Q: What does RPBE//rev-vdW-DF2 give for the reaction Ta(NH)Cl2* → TaNCl2* + H* on N-terminated ε-TaN(10-11) (remark: the barrier may be far too high, as the path may not begin at the reactant's lowest pose)?
A: The activation barrier relative to the adsorbed reactant is 1.17 eV.

Task: estimate the r²SCAN+rVV10//rev-vdW-DF2 result for BF2(ads) → BF(ads) + F(ads) on the Ir(111) surface (remark: the same calculation in rev-vdW-DF2 missed its lab check).
Answer: activation barrier relative to the adsorbed reactant 0.92 eV

Q: What does r²SCAN+rVV10//rev-vdW-DF2 give for CH3C(C)CH(ads) → CH2C(C)CH(ads) + H(ads) on the Ru(10-15) surface (remark: the same calculation in rev-vdW-DF2 missed its lab check)?
A: The activation barrier relative to the adsorbed reactant is 0.78 eV.

Q: What does RPBE//rev-vdW-DF2 give for the reaction TiCpCl3* → TiCl3* + (Cp)* on Si-terminated TiSi(210) (axes b < c < a) (remark: DFT didn't follow the whole path)?
A: The activation barrier relative to the adsorbed reactant is 0.88 eV and the apparent activation energy relative to the gas-phase reactant is 0.60 eV.

Task: estimate the optB88-vdW//rev-vdW-DF2 result for the reaction C2H4* → 2 CH2* on Al-terminated γ-TiAl(110) (remark: the same calculation in rev-vdW-DF2 missed its lab check).
Answer: activation barrier relative to the adsorbed reactant 0.87 eV and apparent activation energy relative to the gas-phase reactant 0.64 eV

Q: What does r²SCAN+rVV10//rev-vdW-DF2 give for the reaction Si(CH3)3(N(C(CH3)(NCH(CH3)2))(CH(CH3)2))* → iPr-amd* + Si(CH3)3* on Cu(111) (iPr-amd: N,N'-diisopropylacetamidinate) (remark: the same calculation in rev-vdW-DF2 missed its lab check; the surface itself rearranges)?
A: The activation barrier relative to the adsorbed reactant is 1.52 eV and the apparent activation energy relative to the gas-phase reactant is 0.43 eV.

Q: What does r²SCAN+rVV10//rev-vdW-DF2 give for splitting of chemisorbed HN(CH3)2 into adsorbed N(CH3)2 and a hydrogen adatom on Si-terminated WSi2(112) with the tetragonal structure (remark: the same calculation in rev-vdW-DF2 missed its lab check)?
A: The activation barrier relative to the adsorbed reactant is 1.08 eV and the apparent activation energy relative to the gas-phase reactant is -0.54 eV.

Q: What does r²SCAN+rVV10//rev-vdW-DF2 give for the reaction CH2C* → CH2* + C* on Si-terminated Mo5Si3(110) (remark: the same calculation in rev-vdW-DF2 missed its lab check; the barrier may be too low, as DFT didn't follow the whole path)?
A: The activation barrier relative to the adsorbed reactant is 1.75 eV.

Task: estimate the r²SCAN+rVV10//rev-vdW-DF2 result for the reaction Al(CH2CHCH2)(N(CH3)2)2* → Al(N(CH3)2)2* + CH2CHCH2* on Al/Rh-terminated RhAl(110) (remark: the same calculation in rev-vdW-DF2 missed its lab check).
Answer: activation barrier relative to the adsorbed reactant 0.61 eV and apparent activation energy relative to the gas-phase reactant -2.88 eV

Task: estimate the rev-vdW-DF2 result for the reaction Ni(Me-amd)* → Ni(CH3NC(CH3)NCH2)* + H* on Ni/Si-terminated NiSi(111) (Me-amd: N,N'-dimethylacetamidinate) (remark: this method missed its lab check; the barrier may be too low, as DFT didn't follow the whole path).
Answer: activation barrier relative to the adsorbed reactant 1.35 eV

Q: What does optB88-vdW//rev-vdW-DF2 give for the reaction MoO* → Mo* + O* on Mo/Si-terminated tetragonal MoSi2(110) (remark: the same calculation in rev-vdW-DF2 missed its lab check; only an estimate, as no saddle converged)?
A: The activation barrier relative to the adsorbed reactant is 0.72 eV.

Q: What does rev-vdW-DF2 give for the reaction AlCpCl2* → AlCpCl* + Cl* on Al/Co-terminated CoAl(110) (remark: this method missed its lab check)?
A: The activation barrier relative to the adsorbed reactant is 0.07 eV and the apparent activation energy relative to the gas-phase reactant is -3.14 eV.